DFT results

formula	symmetry	system	theory	result	experimental value
BaSnF4	P21	-	PBEsol	hole effective mass (harmonic mean over directions) 3.088 m_0	-
SnPbGeSi3N8	Pm	+2% biaxial strain in the (001) plane	PBE	me* 0.32 m_0	-
low quartz (SiO2)	-	+1.5% biaxial strain in the (0001) plane	HSE06@PBE	calculated band gap 7.59 eV	unstrained SiO2 (α-quartz, P3121): band gap 8.9 eV
CdZnSeTe	R3m	+1.6% biaxial strain in the (0001) plane	PET-MAD-S 1.6 (machine-learned potential)	strain energy per atom 3.980 meV per atom; average in-plane stress (tensile positive) 1.357 GPa	-